First-principles data

We ran r2SCAN on V5W4Zn [P4/mmm] and found that its density of states at the Fermi level is 0.72 per eV per atom.